When the substitutional F-S pair (both on Cu sites) in copper (Cu) (No. 225) (cell with 108 lattice sites, actual separation 3.74 Å, nominal site separation 4.37 Å, 2 mutual host neighbours) is calculated with RPBE on rescaled r2SCAN geometries (remark: the same calculation in r2SCAN missed its lab check on indium's pairs in Cu and Ag), the E_bind (> 0 attractive, < 0 repulsive) is 0.013 eV.